{"compound": "Co2Te3O8", "space_group": "C2/c", "method": "r2SCAN+rVV10", "magnetic moment per atom [μB per atom]": 0.0}